Simulation summary

PdTe₂ (space group Pnma), neutral carbon interstitial (Cᵢ), 24-atom cell
functional: r²SCAN+SOC
average DOS within approximately ±0.4 eV of the Fermi level: 0.418 states/eV per atom

Zn₃CdMg₃O₇ (space group Cm), neutral zinc vacancy (VZn) (site 1 of 3), 28-atom cell, from the pure elements
functional: DFT (r2SCAN)
energy of formation: 6.4 eV